Simulation summary

1. a-InZnO (In:Zn = 1:3), O atom (bonded to 1 In and 3 Zn; 3.10 Å from the defect) at an O vacancy (charge 0; the missing O was bonded to 1 In and 3 Zn; nearest metals In at 1.7 Å, Zn at 1.8 Å, Zn at 2.1 Å, Zn at 2.5 Å and In at 3.3 Å): LAK on r²SCAN geometries (remark: such values missed their lab check; a learned potential made the glass; it may ionize in a larger cell) nuclear quadrupole coupling constant C_Q of ¹⁷O -1.68 MHz
2. (101)-oriented alpha-cristobalite SiO₂ with 4.9 Q3 Si-OH surface sites per nm², band of the Hf-O stretch of O bonded to Hf and La (mixed with the motion of the slab's own bonds; one mode per cell) at the reacting site after the step La-O-H* + Hf(NMe2)4 → La-O-Hf(NMe2)3* + HNMe2 (earlier: LaCp3 binds at O-H and loses Cp as CpH, then H2O replaces the grafted group's Cp with OH, releasing CpH (twice)), simulation cell of 1.6 nm²: PBEsol (remark: another conformer than in r2SCAN+rVV10; other bonds also changed, which the equation doesn't show; the product may have lower forms) mean length of the bonds involved in the stretch 1.891 Å
3. ZrN(100), initially unterminated, after 2.4 N/nm² were exchanged for 3 Cl each, reaction N(surface) + 3/2 Cl2(g) → 3 Cl(surface) + 1/2 N2(g), cell area 0.84 nm²: RPBE//r²SCAN+rVV10 (remark: not checked against measurements) mean energy change of the reaction on going from zero to this coverage -4.90 eV
4. 2H-stacked WSe₂ (P63/mmc) in which sulfur substitutes for 2.08% of the selenium atoms (impurity density 6.7×10²⁰ cm⁻³), neutral dopants periodically arranged in the layered bulk, cell fixed to the undoped r2SCAN+rVV10 one, spin-orbit interaction omitted: HSE06 on r²SCAN+rVV10 geometries (remark: not checked against measurements) shift of the valence band maximum on doping, referenced to the host atomic cores 0.006 eV, Bloch character retained by the valence band edge 100 %, S share of the VB edge 0.7 %, shift of the conduction band minimum on doping, referenced to the host atomic cores 0.009 eV, spectral weight PKm(k) of the conduction band edge state 100 %, sulfur character of the conduction band edge 0.4 %
5. near-interface N_O in an a-HfO₂/a-InGaZn₄O₇ stack, 4.0 Å from interface 2 in a-InGaZn₄O₇, coordinated by 1 Ga and 2 Zn: HSE06 (remark: one site in one model; the glass itself may hold the carrier; not converged with the cell's size; this method missed its lab check) Et − Ev (+2/0), a-InGaZn₄O₇ 2.03 eV, conduction band minimum of amorphous InGaZn₄O₇ minus the (+2/0) charge transition level 0.45 eV, Et − Ev (+2/0), a-HfO₂ 2.05 eV, conduction band minimum of amorphous HfO₂ minus the (+2/0) charge transition level 3.50 eV, Et − Ev (0/-1), a-InGaZn₄O₇ 2.10 eV, conduction band minimum of amorphous InGaZn₄O₇ minus the (0/-1) charge transition level 0.38 eV
6. attack of HF₂⁻ in water that cleaves the In–N bond of [In(OH)₃–NH₂]⁻ (an anionic cluster modeling InN in an alkaline environment), microsolvated by 3 extra waters, 1 mol/L etchant, metal binds the entering ligand first: LC-ωPBE-D3(BJ)/SMD//B3LYP-D4 (remark: this method missed its lab check; continuum solvation is poor at so high a charge; another path, with a much lower barrier, may be taken instead; the metal has fewer neighbors than in many solids, so may react far more easily than its film; the metal may hold too few waters; ωB97M-V's barriers on metals are below measured ones) activation free energy at 25 °C (largest rise from the reactants or any earlier minimum) 35.1 kJ/mol, log10 of the Eyring rate constant per bond (s⁻¹) at 25 °C and 1 M etchant 6.7
7. a-InGaZnO₄ model prepared by cooling at 3 K/ps, In atom (neighbours O at 2.06, 2.14, 2.17, 2.25, 2.27 and 2.37 Å; nearest metal Zn at 2.96 Å; 5.86 Å from the defect) at an O vacancy holding one H (charge 0; as H on metal; the missing O was bonded to 3 Ga; nearest metals Ga at 1.7 Å, Ga at 1.9 Å, Ga at 2.2 Å, Ga at 3.0 Å and Zn at 3.4 Å): r2SCAN (remark: not checked against measurements; a learned potential made the glass; this method's Ga and In couplings were 30 to 70% too small in two measured radicals; the isotropic part lacks core polarization; this form is never the stable one in HSE06) ¹¹⁵In isotropic hyperfine coupling constant 49.1 MHz, A_min(¹¹⁵In) (hyperfine principal value of smallest magnitude) 45.8 MHz, principal value of A(¹¹⁵In) with the second-largest magnitude 46.2 MHz, largest-magnitude eigenvalue of the In-115 hyperfine matrix 55.2 MHz
8. initially bare Al(100), then modified (added F: 12.6 per nm²), recoil ejection of AlF from the surface, kick along the outward normal to the group AlF as a whole with ligands that it shared with its neighbours, which has 5 Al-F, 2 Al-Al and 1 F-Al bonds to the surface and whose Al lies 1.16 Å below the highest atom, 1.27 nm² cell at 0 K, one trajectory after a recoil of 13.35 eV: r²SCAN molecular dynamics AlF restoring force (t = 7.27 fs) 8.26 eV/Å, AlF restoring force (t = 15.98 fs) 4.66 eV/Å, AlF restoring force (t = 24.77 fs) 2.22 eV/Å, AlF restoring force (t = 36.08 fs) 1.33 eV/Å, AlF restoring force (t = 47.72 fs) 0.81 eV/Å, AlF restoring force (t = 59.19 fs) 1.05 eV/Å
9. TDMAHf on a bare ruthenium (10-10) surface, molecularly adsorbed at 1.09 per nm²: r²SCAN+rVV10 minimum Hf-Ru distance between adsorbate Hf and surface Ru 2.78 Å, minimum N-Ru distance between adsorbate N and surface Ru 2.14 Å, minimum H-Ru distance between adsorbate H and surface Ru 1.98 Å, largest adsorption-induced change in Hf-N bond length 0.233 Å, largest adsorption-induced change in C-H bond length 0.042 Å, largest adsorption-induced change in C-N bond length 0.026 Å
10. Al(N(CH3)2)2(hfac) adsorbed on Al/Cu-terminated η2-CuAl(001) (axes b < c < a), hfac: hexafluoroacetylacetonate: detailed balance with unit sticking on r²SCAN+rVV10//rev-vdW-DF2 (remark: the same calculation in rev-vdW-DF2 missed its lab check on binding energies) log10 of the desorption rate constant in s⁻¹ at 200 °C -22.1, log10 of the desorption rate constant in s⁻¹ at 300 °C -14.5, log10 of the desorption rate constant in s⁻¹ at 400 °C -9.2
11. 2H-stacked WS₂ (P63/mmc) in which osmium substitutes for 4.17% of the tungsten atoms (impurity density 7.7×10²⁰ cm⁻³), bulk layered crystal, periodic array of neutral dopants, at the undoped r2SCAN+rVV10 lattice, lowest competing form, site symmetry -6m2: r²SCAN+rVV10 (remark: not checked against measurements) energy relative to the favoured configuration with site symmetry mm2 0.40 eV, average Os nearest-neighbor distance 2.386 Å, displacement of the Os atom from its ideal lattice site 0.00 Å, magnetic moment per dopant atom 1.81 Bohr magnetons
12. product complex (PC) for ReF₆ + N₂H₄ → Re(NH₂NH)F₅ + HF (protolysis, gas phase), calculated as a doublet: r²SCAN-D4//ωB97X-D3(BJ) (remark: not checked against measurements; spin-contaminated; strong spin-orbit coupling is left out) H − H(separated reactants) at 298 K -117.3 kJ/mol
13. adsorbed cyclo[CCCHCHCH] on the Al-terminated Ni₂Al₃(10-11) surface: optB88-vdW//rev-vdW-DF2 (remark: the same calculation in rev-vdW-DF2 missed its lab check) E_f (vs. CH₄(g), H₂(g)) 4.73 eV
14. a (001) superlattice of perovskite SrTiO3 and SrHfO3, 1 and 3 cation planes in turn, stress-free: PBEsol (remark: not checked against measurements) ΔEf w.r.t. 0.25 SrTiO₃ + 0.75 SrHfO₃ (both perovskite) 40.0 meV per formula unit
15. corundum (alumina), defect pair of Al-site Mg and Al-site Ga, charge 0, spin 1/2, about C1 symmetry, nucleus: O with 3 Al at 1.87 to 2.01 Å and 1 Ga at 1.89 Å, 2.85 Å from the atom with the most spin: HSE06 isotropic hyperfine interaction with the oxygen-17 nucleus -0.22 MHz, electron–nuclear dipolar coupling constant T for ¹⁷O (A∥ = A_iso + 2T) -4.49 MHz, ¹⁷O nuclear quadrupole coupling e²Qq/h -3.01 MHz, nuclear quadrupole coupling asymmetry η 0.87, integrated spin magnetization in the atom's Voronoi volume 0.023 electrons, Np↑ − Np↓ in the atom's PAW sphere 0.021 electrons
16. wurtzite beryllium oxide, Be-site B, total spin moment of 0 μB in the +1 charge state and 1 μB in the 0 charge state: DD-r²SCAN (remark: one charge is never the lowest (negative U); such values missed their lab check) vertical electron photoionization energy of the defect in charge state 0 6.45 eV, classical (Franck-Condon) emission energy for radiative hole capture at charge 0 5.26 eV
17. rhombohedral bismuth selenide (No. 166), Bi-site Zn: HSE06 closest zinc–selenium distance, charge state -1 2.42 Å, Zn dopant offset from the lattice site at q = -1 1.03 Å
18. amorphous In-Ga-Zn oxide (In:Ga:Zn = 5:1:6), Zn atom (neighbours O at 1.90, 1.98 and 2.01 Å; nearest metal Zn at 2.72 Å; 1.9 Å from the defect) with the most spin in its sphere at an O vacancy with one H 4.0 Å away (charge 0; as H on metal; the missing O was bonded to 4 Zn; the metals nearest to the vacant site are Zn at 1.7 Å, Zn at 1.9 Å, Zn at 2.0 Å, In at 2.5 Å and Zn at 3.2 Å): LAK on r²SCAN geometries (remark: a learned potential made the glass; it may ionize in a larger cell; this form is never the stable one in HSE06) s-like net spin within the atom's PAW radius 0.059 electrons, np↑ − np↓ within the atomic PAW sphere 0.057 electrons, d-orbital spin population in the atom's PAW sphere -0.001 electrons
19. gaseous InMe(acac), name: (acetylacetonato)(methyl)indium: G0W0@ωB97X-D3(BJ)//ωB97X-D3(BJ) (remark: not checked against measurements) binding energy of occupied level 25, counted from the highest, with levels of like energy grouped 24.7 eV, binding energy of occupied level 26, counted from the highest, with levels of like energy grouped 31.4 eV
20. amorphous indium gallium zinc oxide with an atomic ratio of In:Ga:Zn = 2:1:2, O atom (bonded to 3 In and 1 Zn; 1.68 Å from the defect) at interstitial H (charge -1; as a hydroxyl; nearest metals In at 2.6 Å, Zn at 2.6 Å, Zn at 2.6 Å, In at 2.7 Å and In at 2.8 Å): r2SCAN (remark: not checked against measurements; a learned potential made the glass; it may ionize in a larger cell; metals trap two of the electrons, and in HSE06 such forms are almost never as stable as charge +1; without the cell's charged background, about 0.2 eV higher per unit of positive charge; with the core hole its sign may differ) initial-state O 1s core-level binding energy shift relative to the O average in the defect-free film 0.06 eV, initial-state ΔBE(O 1s) vs. the same atom without the defect -0.03 eV
21. diniobium nitride (Nb₂N) (No. 162), N-site Rh, most favorable crystallographically distinct site: PBEsol on r²SCAN geometries (remark: not checked against measurements) heat of solution of rhodium (references: bulk Rh, N₂) 6.82 eV
22. gallium nitride (GaN), defect pair of interstitial H and Ga-site Li, charge +1, spin 1, about Cs symmetry, nucleus: Ga with 4 N at 1.91 to 1.96 Å, 3.84 Å from the atom with the most spin, mean of 2 alike: r²SCAN on HSE06 geometries ⁶⁹Ga quadrupolar coupling constant CQ -13.0 MHz, integrated spin magnetization in the atom's Voronoi volume 0.000 electrons
23. H adatom on Si-terminated PtSi(011) (b < a < c setting) with 2.5 H nm⁻² preadsorbed, A = 1.58 nm²: RPBE//rev-vdW-DF2 (remark: the same calculation in rev-vdW-DF2 missed its lab check on clean surfaces) energy of formation from H₂(g) -0.59 eV, adsorption energy relative to that on the clean surface (positive = destabilized) 0.00 eV
24. interstitial O near the Al₂SiO₅/GaN(0001) interface, 1.3 Å into the GaN from interface 2, the N face, (000-1), of GaN against Al2SiO5, bonded to 4 Ga at charge +2, bonded to 3 Ga at charge -2: HSE06 (remark: one site in one model; includes a wider rearrangement of the stack; this method missed its lab check) effective correlation energy U (negative for negative-U behavior), charge state 0 1.60 eV, effective correlation energy U (negative for negative-U behavior), charge state -1 -0.39 eV
25. molybdenum mononitride (MoN) (No. 62), Ar interstitial migration, host N pushed off its site and replaced by Ar in the relaxed initial state: RPBE on rescaled r²SCAN geometries (remark: not checked against measurements; the small cell strains the interstitial, raising its energy; the barrier along one axis is at rougher settings; one hop wasn't confirmed by a DFT saddle, so a barrier may be higher) Em along [010] (no ZPE) 1.96 eV, activation energy for migration parallel to [010] including r2SCAN zero-point energy 1.96 eV
26. Ru substitutionals on Ti sites at the (113) TB in C54 TiSi₂, solute coverage 1.4 nm⁻², axes a < b < c: PBEsol (remark: not checked against measurements) segregation energy relative to the equivalent site in bulk TiSi₂ (negative if bound), most stable site -1.00 eV
27. adsorbate-free Ta(110), Cl atom (bonded to 3 Ta of the surface; one of 2 alike) of reacted Cl2 (split into 2 × Cl (on Ta)), at a coverage of 0.81/nm²: PBEsol ΔSCF on r²SCAN+rVV10 geometries (remark: not checked against measurements; other products may be lower) Cl 2p3/2 XPS BE shift (ref. Cl bonded to Cl in Cl₂ gas, adsorbate-free surface WF added) -3.27 eV
28. fluorinated β-Ga2O3(010), with 2.9 terminal F and 8.7 bridging F per nm², etch step *GaF2 + *O + HF(g) + H2O(g) → *GaF2-F + *O-H + H2O(g) (HF splitting its H-F bond over GaF2 and O, with H2O as the proton's relay), at a site with one Ga that starts bonded to F at 1.75, F at 1.99, O at 1.87, O at 1.87 and O at 2.05 Å, 1.37 nm² cell: r²SCAN+rVV10 (remark: not checked against measurements; the product is barely a minimum; the surface is metastable, as it has a lower form) energy of the adsorbed products relative to the separated reactants -1.44 eV, desorption energy E_des of the volatile product 0.84 eV
29. isolated Pb atom on a single MoSe₂ layer: r²SCAN+rVV10 d_min(adatom–Se) at the lowest-energy adsorption site 2.75 Å, had at the global-minimum site (zero at the clean surface's outermost atom) 2.71 Å, Bader charge at the lowest-energy site 0.25 e, adatom spin moment magnitude (Hirshfeld) at the preferred adsorption site 1.39 Bohr magnetons
30. Sc-substituted rutile TiO₂ (8-f.u. supercell, 2 Sc_Ti, 1 oxygen vacancy), lowest-energy configuration found, (101) film coherently strained to RuO₂, space group P1: PBEsol (remark: not checked against measurements; the film keeps a shear from its dopants' order) in-plane epitaxial strain applied through basal lattice constant a (positive for tension) -3.88 %, εin-plane imposed through lattice constant c (tensile strain positive) 1.66 %
31. antipolar o-Hf₀.₅Zr₀.₅O₂ (Pbca) with 6.25% Pr cation substitution compensated by 1.56% vacancies on the O sublattice, stress-free, Hf₁₅Zr₁₅Pr₂O₆₃ SQS supercell, one configuration: PBEsol (remark: not checked against measurements) shortest edge length of the pseudo-cubic unit cell 5.033 Å, intermediate edge length of the pseudocubic cell 5.098 Å, longest pseudocubic lattice parameter 5.257 Å
32. a-InGaO (In:Ga = 1:2), O atom (neighbours Ga at 1.78 Å (which has 4 O), Ga at 1.79 Å (4 O); 3.12 Å from the defect) at an O vacancy (charge +2; the missing O was bonded to 2 In and 1 Ga; nearest metals In at 2.2 Å, In at 2.3 Å, Ga at 2.8 Å, Ga at 3.3 Å and Ga at 3.5 Å): r2SCAN (remark: such values missed their lab check; a learned potential made the glass; includes a lasting rearrangement of the glass) nuclear quadrupole coupling constant C_Q of ¹⁷O -5.77 MHz, asymmetry parameter of the nuclear quadrupole interaction 0.67